DFT results

* decomposition of SiH2Cl2* into SiHCl2* and H* over Si-terminated C54 TiSi2(111) with CH3CH(CH3)O preadsorbed at 4.4 × 10¹⁴ cm⁻², 1.36 nm² of surface per periodic cell: harmonic transition-state theory on r2SCAN+rVV10//rev-vdW-DF2 (remark: the same calculation in rev-vdW-DF2 missed its lab check on clean surfaces' barriers; the surface itself rearranges; the layer rearranges into a higher form than its reference, and a lower one may exist; an adsorbed state may be short-lived; the layer has a lower arrangement that the search missed; counts from the reactant's rearranged layer; the top may be too high, as its layer is in a higher form than the reactant's; the search may have missed a lower arrangement of the layer; getting through the layer probably has a higher barrier) base-10 logarithm of the per-site reverse rate constant in s⁻¹ at 300 °C and unit coverages 7.1
* reaction Si2H6* → 2 SiH3* on Ni/Si-terminated NiSi(111) precovered with 1.9 Me-amd per nm², 1.54 nm² cell, Me-amd: N,N'-dimethylacetamidinate: harmonic transition-state theory on r2SCAN+rVV10//rev-vdW-DF2 (remark: the same calculation in rev-vdW-DF2 missed its lab check on clean surfaces' barriers; the layer rearranges into a higher form than its reference, and a lower one may exist; the search may have missed a lower arrangement of the layer; the barrier may be far too high, as the top wasn't joined to the reactant; getting through the layer probably has a higher barrier; no saddle, as the path falls straight to the products) base-10 logarithm of the per-site reverse rate constant in s⁻¹ at 300 °C and unit coverages 1.3